r2SCAN + Landauer transport predicts that the Σ83 (119)[1-10] symmetric tilt grain boundary in fluorite CoSi2 (remark: this method missed its lab check on pure metals' clean boundaries; a lower structure may exist; may not be converged) has a specific resistance of 1.28 fΩ m², a mean electron reflection probability of 50.3 % and a Landauer conductance per unit area of 0.3938 ×10¹⁵ S/m².
optB88-vdW//r2SCAN+rVV10 gives the reaction O-H* + Si3H8 → O-SiH(SiH3)2* + H2 on a-Al$_2$O$_3$ with a surface OH coverage of 7.2 per nm² (surface cell area 1.11 nm²) (remark: not checked against measurements; one patch of a glass that a learned potential made; other bonds change too; the slab has a lower form) a reaction energy from the separated reactants to the adsorbed products of -0.95 eV, a reaction energy from the separated reactants to the separated products of -0.82 eV and an energy cost of desorbing the volatile by-product of 0.13 eV.
transition-state theory on r2SCAN+rVV10 predicts that the reaction Si-O + HCl → Si-Cl + H-O of one molecule with one Si-O bond in Si$_{32}$P$_4$O$_{74}$ model of phosphosilicate glass with one phosphorus atom per eight silicon atoms (for one 1.63 Å Si–O bond chosen for its low-energy transition state, attacked Si coordinated by 4 O, leaving O by 2 Si, Si–O–Si angle 127°) (remark: not checked against measurements; the glass is a bond-switching model; rough, as the saddle's unstable mode wasn't resolved; no tunnelling or back reaction) has a log10 of the attempt frequency in s⁻¹ at 25 °C, including the zero-point energy factor of 11.8, a log₁₀ of the elementary-step rate constant in s⁻¹ once the molecule has reached the bond, at 400 °C of 4.6, a log10 per-bond rate (s⁻¹, equilibrated with 1 bar of gas, 400 °C) of 0.5, a log10 of the attempt frequency in s⁻¹ at 400 °C, including the zero-point energy factor of 11.7, a log₁₀ of the elementary-step rate constant in s⁻¹ once the molecule has reached the bond, at 900 °C of 7.5 and a log10 per-bond rate (s⁻¹, equilibrated with 1 bar of gas, 900 °C) of 2.6.
r2SCAN+rVV10 gives the etch step (*N)2(*NH)SiF + H2O(g) → (*N)2SiF(OH)···*NH2 (H2O adding across the Si-N back bond (to *NH)) on β-Si$_3$N$_4$(0001) (F: 6.0 nm⁻², NH: 6.0 nm⁻²) (cell area 1.50 nm²) (remark: this method missed its lab check on barriers) a forward barrier from the adsorbed state of 1.62 eV, a transition-state energy relative to the separated reactants of 1.17 eV and an E$_a$,rev of 0.63 eV.
HSE06-D3(BJ)//r2SCAN+rVV10 with a CCSD(T) cluster correction gives the etch step (*O)3SiH + H2O(g) → (*O)3Si(OH) + H2(g) (H2O replacing H) on α-cristobalite SiO2(101) with 4.9 Si-H per nm² (cell area 1.63 nm²) (remark: not checked against measurements) an E$_{ads}$ of the reactant (negative if bound) of -0.19 eV, a reaction energy from separated reactants to separated products of -1.02 eV, an adsorbed product complex energy with respect to the isolated reactants of -1.09 eV and an energy required to desorb the volatile reaction product of 0.07 eV.
transition-state theory on optB88-vdW//r2SCAN+rVV10 predicts that tricarbonyl(2,3-dimethylbutadiene)ruthenium adsorbed on a full inhibitor layer of pyridine (bound by pyridine → C5H4N* + ½ H2; 4.7 per nm²), less one molecule per cell, on Cu (111), bare (surface cell area 1.48 nm²) (remark: not checked against measurements; with estimated vibrations) has an Arrhenius activation energy of molecular desorption at 250 °C of 0.97 eV, a log10 of the first-order rate constant for molecular desorption in s⁻¹ at 150 °C of 6.8, a log10 of the first-order rate constant for molecular desorption in s⁻¹ at 250 °C of 9.1 and a log10 of the first-order rate constant for molecular desorption in s⁻¹ at 350 °C of 10.6.
r2SCAN-D4//ωB97X-D3(BJ) gives the gas-phase dissociative electron attachment e⁻ + TaCl5(NHMe2) → TaCl5⁻ + HNMe2 (remark: not checked against measurements) a reaction threshold energy from thermochemistry at 0 K of -1.08 eV.
rev-vdW-DF2//r2SCAN+rVV10 predicts that AlMe3 adsorbed on bare bixbyite Y2O3(111) (non-dissociative adsorption, θ = 0.52 nm⁻²) (remark: not checked against measurements) has an E$_{ads}$ (vs. ½ Al2Me6) of -2.11 eV.
HSE06 gives P on O's site in MgO (space group Fm-3m) (charge +2, spin 1/2, about C2 symmetry, nucleus: O with 6 Mg at 2.09 to 2.18 Å, 2.84 Å from the atom with the most spin, mean of 2 alike) (remark: this charge is never the stable one) an isotropic hyperfine interaction with the oxygen-17 nucleus of -10.5 MHz, an A$_{dip}$(¹⁷O) (A∥ = A$_{iso}$ + 2A_dip) of -6.09 MHz, a C$_Q$(¹⁷O) of -0.99 MHz, an asymmetry parameter η of 0.67, an integrated spin magnetization in the atom's Voronoi volume of 0.036 electrons and a s contribution to the site's PAW-sphere spin magnetisation of 0.002 electrons.
r2SCAN+rVV10//rev-vdW-DF2 predicts that the reaction Mo(PhEt)2* + O* → Mo(PhEt)* + cyclo[C(CH2CH3)(O)CHCHCHCHCH]* on Mo(321) (PhEt: ethylbenzene) (remark: this method puts whole depositions too far uphill) has a reaction energy for separately adsorbed reactants and products of 1.05 eV.
HSE06 on r2SCAN geometries gives the metal atom (of those within 4 Å) whose 1s level changes most at an O vacancy (charge +2) in amorphous indium gallium oxide with an atomic In:Ga ratio of 1:5 (remark: such values missed their lab check; a learned potential made the glass; some sites include a lasting rearrangement of the glass) a mean absolute ⁷¹Ga NQCC (C_Q) across 6 sites where that atom is Ga of 23.3 MHz, a magnitude of the weakest ⁷¹Ga NMR quadrupolar coupling C_Q among 6 such Ga sites of 11.0 MHz, an upper end of the range of unsigned ⁷¹Ga quadrupole couplings C_Q at 6 such gallium sites of 35.7 MHz and a ⁷¹Ga NMR C_Q magnitude spread (1σ, 6 sites where that atom is Ga) of 8.4 MHz.
harmonic transition-state theory on rev-vdW-DF2 gives the reaction Ta((CH3)3CN)(N(CH3)2)2(NH)* → Ta((CH3)3CN)(HN(CH3)2)(N(CH3)2)N* on N-terminated ε-TaN(10-11) (remark: this method missed its lab check on barriers) a log10 of the forward rate constant in s⁻¹ at 200 °C of 2.9, a log10 of the forward rate constant in s⁻¹ at 300 °C of 4.7, a log10 of the forward rate constant in s⁻¹ at 400 °C of 6.0 and a log10 of the reverse rate coefficient in s⁻¹ at 300 °C of 4.7.
transition-state theory on rev-vdW-DF2//r2SCAN+rVV10 (no better than guessing on published processes) predicts that the initial uptake of tricarbonyl(1,3-cyclohexadiene)ruthenium after the inhibitor pyridine (100 Pa; a layer with a one-molecule gap in each cell wherever it stays) on clean TiN(100) vs. amorphous Si$_3$N$_4$ (4.3 NH$_2$/nm², 4.3 NH/nm²) (precursor pressure of 10 Pa) (remark: this method missed its lab check on sticking probabilities; first steps on ideal surfaces, not a film's selectivity; one patch of a glass that a learned potential made; the limits are for a further step that takes 1 s or no time; the slab has a lower form; this approach missed its lab check on selectivity; uptake on TiN(100) may be too low) has a lower limit of the base-10 logarithm of the rate of uptake on TiN(100) relative to that on Si$_3$N$_4$ at 250 °C of -8.6, a lower limit of the base-10 logarithm of the rate of uptake on TiN(100) relative to that on Si$_3$N$_4$ at 350 °C of -9.6, an upper limit of the base-10 logarithm of the uptake rate on TiN(100) relative to Si$_3$N$_4$ at 250 °C of -5.8 and an upper limit of the base-10 logarithm of the uptake rate on TiN(100) relative to Si$_3$N$_4$ at 350 °C of -5.2.
RPBE on r2SCAN+rVV10 geometries gives a tetragonal P4mm PbTiO$_3$(001) ferroelectric capacitor with Pt(001) electrodes under short-circuit boundary conditions (17 cation planes thick, ending in TiO2, fcc Pt strained to fit the film, abrupt single-domain model, with Hf in place of all the outermost cations at its top interface) (remark: not checked against measurements) a change in mean electron barrier of both interfaces on polarization reversal (P$_{up}$ − P$_{down}$) of 0.78 eV and an energy of the up-polarized state relative to the down-polarized state of -1.43 J m⁻².
ωB97M-V//ωB97X-D3(BJ) predicts that the gas-phase ion-pair formation e⁻ + Ru(OMe) → Ru⁺ + OCH3⁻ + e⁻ (remark: not checked against measurements; an atom's spin-orbit lowering may be too small) has a reaction threshold energy from thermochemistry at 0 K of 8.30 eV.
r2SCAN predicts that Au on Al's site in L12 Al3Sc (space group Pm-3m) (remark: not checked against measurements) has a lowest eigenvalue of the elastic dipole tensor (positive for lattice expansion) of -1.0 eV, an intermediate eigenvalue of the elastic dipole tensor (positive for lattice expansion) of 1.3 eV and a maximum eigenvalue of the elastic dipole tensor P$_{ij}$ (positive = expansive) of 1.3 eV.
HSE06 predicts that the point defect Se$_{O}$ in monoclinic HfO$_2$ (at the O site with 3 Hf neighbors (average distance 2.08 Å), spin moment 0 μB in the +2 charge state and 1 μB in the +1 charge state) (remark: it has rearranged away from the named sites; one charge is never the lowest (negative U)) has a (2+/+) CTL above the VBM of 2.56 eV and a (2+/+) CTL below the CBM of 3.16 eV.
r2SCAN ΔSCF on HSE06 geometries gives an O atom (bonded to 2 Al at 1.82 to 1.90 Å and 2 Ga at 2.15 to 2.22 Å; 1.2 Å into the amorphous Al2O3 from the interface) in a stack of a-Al$_2$O$_3$/β-Ga$_2$O$_3$(-201) (remark: atoms' shifts narrowly missed their lab check; one small model of the interface; the glass has partly ordered; includes this model's interface dipole) an O 1s CLS vs. the average BE in the β-Ga$_2$O$_3$ interior of 0.31 eV.
scalar-relativistic r2SCAN predicts that an isolated pair of neutral Y and Hg atoms (lowest electronic state found) has a highest occupied orbital eigenvalue ε$_H$ at 1.4 Å of -3.90 eV, a highest occupied orbital eigenvalue ε$_H$ at 1.5 Å of -3.96 eV, a highest occupied orbital eigenvalue ε$_H$ at 1.6 Å of -3.96 eV, a highest occupied orbital eigenvalue ε$_H$ at 1.8 Å of -3.82 eV, a highest occupied orbital eigenvalue ε$_H$ at 2 Å of -3.62 eV and a highest occupied orbital eigenvalue ε$_H$ at 2.2 Å of -3.48 eV.
r2SCAN+rVV10 predicts that a short-circuited metal-insulator-metal stack (metal: Cu(111), insulator: wurtzite Al$_{0.75}$Y$_{0.25}$N(0001)) (thickness 8 cation layers, zigzag-chain ordering of the minority cation, fcc-Cu strained to the film's in-plane lattice, single domain, abrupt interfaces, P pointing from the first layer to the last) (remark: not checked against measurements) has an out-of-plane component of the cation–anion relative polar displacement for cation layer 1 of 0.57 Å, an out-of-plane component of the cation–anion relative polar displacement for cation layer 2 of 0.57 Å, an out-of-plane component of the cation–anion relative polar displacement for cation layer 3 of 0.57 Å, an out-of-plane component of the cation–anion relative polar displacement for cation layer 4 of 0.57 Å, an out-of-plane component of the cation–anion relative polar displacement for cation layer 5 of 0.57 Å and an out-of-plane component of the cation–anion relative polar displacement for cation layer 6 of 0.57 Å.
DD-PBE0 on HSE06 geometries gives the point defect N$_{i}$ in cubic BN (charge 0, spin 1/2, about D2 symmetry, nucleus: B with 4 N at 1.53 to 1.57 Å, 3.58 Å from the atom with the most spin, mean of 4 alike) an isotropic ¹¹B hyperfine coupling constant of 6.67 MHz, a b(¹¹B) (A∥ = a + 2b) of 1.14 MHz, a boron-11 quadrupole coupling constant (QCC) of 0.20 MHz and an integrated spin magnetization in the atom's Voronoi volume of 0.008 electrons.
HSE06 gives wurtzite AlN co-doped with Mg (12.5% of cation sites) and Si (12.5% of cation sites) (relaxed lattice parameters and positions (zero stress), one Al$_{36}$Mg$_6$Si$_6$N$_{48}$ SQS, no configurational averaging) (remark: not checked against measurements) an a-axis lattice parameter of 3.115 Å and a lattice parameter c of 4.978 Å.
PBEsol predicts that (In, Nb)-codoped t-ZrO$_2$ (P42/nmc) with dopants on 3.12% and 3.12% of cation sites, respectively (relaxed lattice parameters and positions (zero stress), one Zr$_{30}$InNbO$_{64}$ SQS, no configurational averaging) (remark: not checked against measurements) has a shortest pseudocubic lattice parameter of 5.070 Å, a pseudocubic lattice parameter b$_{pc}$, with a$_{pc}$ ≤ b$_{pc}$ ≤ c$_{pc}$ of 5.070 Å and a pseudocubic long-axis length of 5.190 Å.
r2SCAN + Boltzmann transport with a constant mean free path gives W$_2$NiP$_3$ (space group #12) (r2SCAN-optimized geometry with lattice parameters b < c < a) (remark: this method missed its lab check; the bands' parts of the mean Hall coefficient nearly cancel, so unequal scattering could change even its sign) a direction-averaged initial slope dρ_H/dB of the ordinary Hall resistivity at 295 K (negative if electron-like) of 1.28 ×10⁻¹⁰ m³/C.